Calculated properties

According to transition-state theory on r2SCAN-D4//PBE0-D3(BJ), the gas-phase reaction SiH3(NEt2) + H2O → SiH2(NEt2)(OH) + H2 (remark: not checked against measurements; the barrier from the reactants' complex may be much higher) has a log10 of the pseudo-first-order rate coefficient (s⁻¹) at 200 °C under 100 Pa of the co-reactant of -10.5, a log10 of the pseudo-first-order rate coefficient (s⁻¹) at 300 °C under 100 Pa of the co-reactant of -8.4 and a log10 of the pseudo-first-order rate coefficient (s⁻¹) at 400 °C under 100 Pa of the co-reactant of -6.9. According to transition-state theory on PBE0-D3(BJ), the gas-phase reaction Rh(MeCp)(C2H4)2 + H2 → RhH(C2H4)2 + MeCpH (remark: not checked against measurements; the saddle lies below the separated products; oxidative addition wasn't searched) has a log10 of the pseudo-first-order rate coefficient (s⁻¹) at 200 °C under 100 Pa of the co-reactant of -12.9, a log10 of the pseudo-first-order rate coefficient (s⁻¹) at 300 °C under 100 Pa of the co-reactant of -10.0 and a log10 of the pseudo-first-order rate coefficient (s⁻¹) at 400 °C under 100 Pa of the co-reactant of -7.9. At the transition-state theory on PBE0-D3(BJ) level, the gas-phase reaction Ti(C5Me5)(OMe)3 + H2 → Ti(C5Me5)H(OMe)2 + MeOH (remark: not checked against measurements) shows a log10 of the pseudo-first-order rate coefficient (s⁻¹) at 200 °C under 100 Pa of the co-reactant of -10.1, a log10 of the pseudo-first-order rate coefficient (s⁻¹) at 300 °C under 100 Pa of the co-reactant of -7.7 and a log10 of the pseudo-first-order rate coefficient (s⁻¹) at 400 °C under 100 Pa of the co-reactant of -6.0. At the transition-state theory on PBE0-D3(BJ) level, the gas-phase reaction HfCp(NMe2)3 + H2O → HfCp(NMe2)2(OH) + HNMe2 (remark: not checked against measurements; the reactants first form a complex; the barrier from the reactants' complex may be much higher) shows a log10 of the pseudo-first-order rate coefficient (s⁻¹) at 200 °C under 100 Pa of the co-reactant of 2.2, a log10 of the pseudo-first-order rate coefficient (s⁻¹) at 300 °C under 100 Pa of the co-reactant of 2.1 and a log10 of the pseudo-first-order rate coefficient (s⁻¹) at 400 °C under 100 Pa of the co-reactant of 2.0. At the transition-state theory on CCSD(T)//PBE0-D3(BJ) level, the gas-phase reaction PH2(tBu) + HF → PH(tBu)F + H2 (remark: not checked against measurements; the barrier from the reactants' complex may be much higher) shows a log10 of the pseudo-first-order rate coefficient (s⁻¹) at 200 °C under 100 Pa of the co-reactant of -24.8, a log10 of the pseudo-first-order rate coefficient (s⁻¹) at 300 °C under 100 Pa of the co-reactant of -20.0 and a log10 of the pseudo-first-order rate coefficient (s⁻¹) at 400 °C under 100 Pa of the co-reactant of -16.5. According to transition-state theory on r2SCAN-D4//PBE0-D3(BJ), the gas-phase reaction AlMe2(OiPr) + HF → AlMeF(OiPr) + CH4 (remark: not checked against measurements; the reactants first form a complex; the barrier from the reactants' complex may be much higher) has a log10 of the pseudo-first-order rate coefficient (s⁻¹) at 200 °C under 100 Pa of the co-reactant of 6.0, a log10 of the pseudo-first-order rate coefficient (s⁻¹) at 300 °C under 100 Pa of the co-reactant of 5.4 and a log10 of the pseudo-first-order rate coefficient (s⁻¹) at 400 °C under 100 Pa of the co-reactant of 5.0. According to transition-state theory on ωB97M-V//PBE0-D3(BJ), the gas-phase reaction Ti(OMe)4 + H2 → TiH(OMe)3 + MeOH (remark: not checked against measurements) has a log10 of the pseudo-first-order rate coefficient (s⁻¹) at 200 °C under 100 Pa of the co-reactant of -11.9, a log10 of the pseudo-first-order rate coefficient (s⁻¹) at 300 °C under 100 Pa of the co-reactant of -9.1 and a log10 of the pseudo-first-order rate coefficient (s⁻¹) at 400 °C under 100 Pa of the co-reactant of -7.2. At the transition-state theory on ωB97M(2)//PBE0-D3(BJ) level, the gas-phase reaction ZrCp(NMe2)3 + H2O → ZrCp(NMe2)2(OH) + HNMe2 (remark: not checked against measurements; the reactants first form a complex; the barrier from the reactants' complex may be much higher) shows a log10 of the pseudo-first-order rate coefficient (s⁻¹) at 200 °C under 100 Pa of the co-reactant of 1.9, a log10 of the pseudo-first-order rate coefficient (s⁻¹) at 300 °C under 100 Pa of the co-reactant of 1.9 and a log10 of the pseudo-first-order rate coefficient (s⁻¹) at 400 °C under 100 Pa of the co-reactant of 1.9.